Calculated properties

Hf2O6Ti (Pbca)
functional: r2SCAN meta-GGA
net moment: 0.00 μB/atom

BrCd4Cl4F2HO (R-3m)
functional: HSE06+D3
volume: 19.4 Å³/atom

NiCu5Ge2 (P4/mmm), (111) surface, no spin
functional: r2SCAN meta-GGA
work function: 4.67 eV

Cu2CoMnO4 (P2/m)
functional: r2SCAN+U
density: 5.75 g/cm³
energy above competing phases: 13 meV/atom

Zn8Te2Se5S (P3m1)
functional: r2SCAN meta-GGA
energy of formation: -0.76 eV/atom

Sc2Ti3Ge3 (P63/mcm), (11-22) surface
functional: r2SCAN meta-GGA
work function: 3.63 eV

ordered Cs0.5Rb0.5Te (Pmc2_1)
functional: r2SCAN+rVV10
volume: 41.4 Å³/atom

TiTaCo3Ga (P3m1)
functional: r2SCAN meta-GGA
root-mean-square Fermi velocity: 2.51 10⁵ m/s
plasma frequency along a: 1.55 eV
plasma frequency along b: 1.55 eV
plasma frequency along c: 2.05 eV

AlCu2LaS4 (P3_121)
functional: r2SCAN+rVV10
energy of formation: -1.31 eV/atom

MgN2W (R3m)
functional: r2SCAN meta-GGA
electronic permittivity by r2SCAN: 9.78

As32B32Ni (P-43m)
functional: r2SCANh
net moment: 0.00 μB/atom

Ba2In2O6Sr(1 0 1) (I4/mmm)
functional: r2SCAN meta-GGA
surface energy: 0.85 J/m2

CsIn2Ni9Sn5 (P-6m2)
functional: r2SCAN+rVV10
bulk modulus: 48 GPa

Al2GaN3 (Cmc2_1)
functional: r2SCAN meta-GGA
energy of formation: -1.30 eV/atom

Ca5Ge3Y (Imm2)
functional: r2SCAN meta-GGA
net moment: 0.00 μB/atom

B2MgRu (Pnma)
functional: r2SCAN meta-GGA
net moment: 0.00 μB/atom